Zn$_3$As$_2$O$_3$Cl$_6$ (#217) was studied in r2SCAN+rVV10, where its field gradient Vzz at As equals -29.36 10²¹ V/m², its asymmetry η of the gradient at As equals 0.00, its quadrupole resonance frequency of ⁷⁵As equals 110.4 MHz and its quadrupole coupling of ⁷⁵As equals 220.8 MHz.

K2SiAs2 (Ibam) was studied in r2SCAN+rVV10, where its field gradient Vzz at As equals -16.47 10²¹ V/m², its asymmetry η of the gradient at As equals 0.91, its quadrupole resonance frequency of ⁷⁵As equals 70.01 MHz and its quadrupole coupling of ⁷⁵As equals 123.86 MHz.

SrPd2As2 (I4/mmm) was studied in r2SCAN+rVV10, where its field gradient Vzz at As equals 13.82 10²¹ V/m², its asymmetry η of the gradient at As equals 0.00, its quadrupole resonance frequency of ⁷⁵As equals 52.0 MHz and its quadrupole coupling of ⁷⁵As equals 104.0 MHz.

Within r2SCAN+rVV10, Rb$_2$GeAs$_2$ (#72) is found to have a field gradient Vzz at As of -22.42 10²¹ V/m², an asymmetry η of the gradient at As of 0.74, a quadrupole resonance frequency of ⁷⁵As of 91.73 MHz and a quadrupole coupling of ⁷⁵As of 168.6 MHz.

SrPdAs$_2$ (#63) was studied in r2SCAN+rVV10, where its field gradient Vzz at As equals 19.45 10²¹ V/m², its asymmetry η of the gradient at As equals 0.33, its quadrupole resonance frequency of ⁷⁵As equals 74.4 MHz and its quadrupole coupling of ⁷⁵As equals 146.2 MHz.